DFT results

At the HISS level, a pair made of zinc incorporated on the gallium sublattice and iron incorporated on the gallium sublattice in α-GaN (net spin moment: 4 μB for charge 0, 5 μB for charge -1, metastable defect configuration for charge 0) (remark: such barriers missed their lab check, and real ones can be far lower) shows a classical capture barrier from the configuration-coordinate curves (electron capture at charge 0) of 2.17 eV and a Marcus capture barrier (hole capture at charge -1) of 0.02 eV. At the DFT-HSE06 level, tungsten in an interstitial position in monoclinic HfO<sub>2</sub> in P2<sub>1</sub>/c, no. 14 (total magnetic moment 0 μB for q = 0 and 1 μB for q = -1) (remark: the spin is unsure; a lower electronic state was found; the carrier changes its orbital on the way; from an extrapolated curve; such barriers missed their lab check, and real ones can be far lower) shows a classical capture barrier from the configuration-coordinate curves (electron capture at charge 0) of 0.19 eV and a Marcus capture barrier (electron capture at charge 0) of 0.08 eV.